DFT results

| Compound | System | Functional | Remark | Result |
|---|---|---|---|---|
| amorphous InGaZnO4 of low density (4.75 g/cm³) | Ga atom (neighbours O at 1.92, 1.94, 1.99 and 1.99 Å; H at 1.66 Å; nearest metal Zn at 2.71 Å; 1.66 Å from the defect) at an O vacancy holding one H (charge -1; as H on metal; the missing O was bonded to 1 In, 1 Ga and 2 Zn; nearest metals Zn at 1.7 Å, Ga at 2.0 Å, Zn at 2.3 Å, In at 2.5 Å and Zn at 3.2 Å) | HSE06 on r2SCAN geometries | such values missed their lab check; a learned potential made the glass; it may ionize in a larger cell; metals trap two of the electrons, and in HSE06 such forms are almost never as stable as charge +1 | C_Q (e²qQ/h) of ⁷¹Ga 14.0 MHz; electric field gradient asymmetry parameter 0.41 |
| an isolated pair of neutral Tc and Ba atoms | lowest electronic state found, head-on collision, by centre-of-mass energy | scalar-relativistic PBE0 | not checked against measurements | apsis of the collision at 1000 eV 0.715 Å; apsis of the collision at 3000 eV 0.516 Å |
| transition-state structure for H diffusing into the Pt(111) slab | H coverage 14.8 nm⁻² (7 per cell), least strongly bound atom between its lowest-energy surface and subsurface (depth ≤ 2.15 Å) sites, others stay on the surface | rev-vdW-DF2 | - | maximum host-atom displacement induced by all H atoms in the cell 0.36 Å; energy cost of the host-lattice distortion caused by all H atoms in the cell together 0.61 eV |
| zinc-blende GeSi | N interstitial defect | DD-RSH-CAM | a lower state may be missing; this method missed its lab check | (0/1+) donor level above the valence band 0.33 eV; donor ionization energy (0/1+) 0.68 eV; acceptor ionization energy (1-/0) 0.59 eV; (1-/0) acceptor level below the conduction band 0.41 eV |